At the DD-PBE0 on HSE06 geometries level, the V(O)–Sn(Si) complex in alpha-quartz silica (charge -1, spin 1/2, about C1 symmetry, nucleus: O with 2 Si at 1.61 to 1.64 Å, 3.66 Å from the atom with the most spin) shows a ¹⁷O hyperfine coupling (Axx + Ayy + Azz)/3 of -25.1 MHz, an electron–nuclear dipolar coupling constant T for ¹⁷O (A∥ = A_iso + 2T) of -3.15 MHz, an eQV_zz/h at the ¹⁷O nucleus of -5.29 MHz and a site spin magnetisation (Voronoi-cell integration) of 0.018 electrons.